Calculated properties

Ni2Ag3 (space group R-3m), on the lattice of Pt2Ag3; PBEsol; lowest zone-center optical phonon frequency (negative if imaginary) 33.48 cm⁻¹
BaCdB₂O₅ (space group C2), cell parameters taken from BaMgB₂O₅; PBEsol; lowest zone-center optical phonon frequency (negative if imaginary) 40.83 cm⁻¹; mean clamped-ion dielectric constant 3.308; n_∞ (orientational average) 1.819
Zn5S3SeTe (space group R3m), +1.5% biaxial strain in the (10-10) plane; Stillinger-Weber (force field); lowest zone-center optical phonon frequency (negative if imaginary) 41.78 cm⁻¹
LiZrRhSi (space group F-43m); LDA; lowest zone-center optical phonon frequency (negative if imaginary) 215.8 cm⁻¹
Ca₂CdAsSb (space group Cmc2₁), cell parameters taken from Ca₂MgAsSb; PBEsol; lowest zone-center optical phonon frequency (negative if imaginary) 52.54 cm⁻¹
SiGeS2Se2 (space group P-3m1); r2SCAN+rVV10; lowest zone-center optical phonon frequency (negative if imaginary) 38.19 cm⁻¹
BaCaZnP₂ (space group Cmc2₁); PET-OMat-S (machine-learned potential); lowest zone-center optical phonon frequency (negative if imaginary) 67.17 cm⁻¹; orientation-averaged phonon thermal conductivity at 300 K 2.099 W m-1 K-1; mean phonon thermal conductivity κ_ph at 300 K, excluding phonon-isotope scattering 2.113 W m-1 K-1
WV2C2 (space group R-3m); SG4; lowest zone-center optical phonon frequency (negative if imaginary) 174.9 cm⁻¹
zinc-blende Si₀.₅Ge₀.₅, uniaxial [001] strain of +3.6%; PET-OMAD-S (machine-learned potential); lowest zone-center optical phonon frequency (negative if imaginary) 395.6 cm⁻¹
PdPtAuCu₂ (space group Cm); r2SCAN; lowest zone-center optical phonon frequency (negative if imaginary) 94.09 cm⁻¹
CdTlP3O6 (space group R3); PBEsol; lowest zone-center optical phonon frequency (negative if imaginary) 53.28 cm⁻¹; mean clamped-ion dielectric constant 3.752; n_∞ (orientational average) 1.937; optical birefringence (extraordinary minus ordinary) 0.009
Cu₂VTeS₃ (space group Cm), -0.75% equibiaxial strain in (001); rVV10; lowest zone-center optical phonon frequency (negative if imaginary) 71.75 cm⁻¹